* diamond cubic Si (Fd-3m), Ga on Si's site next to interstitial Fe, charge 0, spin 3/2, about C3v symmetry, nucleus: Fe with 9 Si at 2.44 to 2.80 Å and 1 Ga at 2.49 Å, part of the defect and with the most spin: HSE (remark: transition-metal guests' couplings missed their lab check; the orbital term is left out, and may be large) ⁵⁷Fe hyperfine principal value of smallest magnitude -8.37 MHz, ⁵⁷Fe hyperfine principal value of intermediate magnitude -17.8 MHz, largest-magnitude principal component of A(⁵⁷Fe) -17.8 MHz, core spin-polarisation part of the isotropic HFCC a$_{iso}$ of ⁵⁷Fe -30.2 MHz
* Mo self-diffusion along the coincidence interface of Mo(110) with Ru(0001), matched at 15:16 surface cells, rotated by 24.7°, Ru strained by 3% and 0.9%: GGA-PBEsol (remark: the same calculation in r2SCAN missed its lab check; an idealized interface) total activation energy for diffusion along [$\bar{1}$11] 3.18 eV, total activation energy for diffusion along [1$\bar{1}$2] 3.18 eV
* clean Pt(111), reaction Ru(chd)(CO)3 → C9H7O3Ru* + H* (by C-H scission; Ru(chd)(CO)3 = tricarbonyl(1,3-cyclohexadiene)ruthenium), 1.07 nm² cell, gas at 10 Pa: transition-state theory on rev-vdW-DF2//r2SCAN+rVV10 (remark: this method missed its lab check on sticking probabilities; its electronic state is in doubt; other bonds change too; with estimated vibrations) log10 of the rate constant of the reverse reaction in s⁻¹ at 250 °C 4.1
* amorphous multicomponent oxide with In, Ga and Zn cations in a mole ratio of 3:2:1, Ga atom (bonded to 4 O; 3.75 Å from the defect) at an O vacancy holding one H (charge +1; as H on metal; the missing O was bonded to 2 In and 1 Zn; nearest metals In at 1.9 Å, Zn at 2.3 Å, In at 2.6 Å, Ga at 2.9 Å and Ga at 3.3 Å): r²SCAN (remark: not checked against measurements; a learned potential made the glass; includes a lasting rearrangement of the glass; without the cell's charged background, about 0.2 eV higher per unit of positive charge; with the core hole its sign may differ) initial-state Ga 1s core-level shift (CLS) from the mean Ga binding energy in the defect-free film 0.33 eV, ΔE$_{B}$(Ga 1s, initial state) with respect to the same site in the defect-free cell 0.36 eV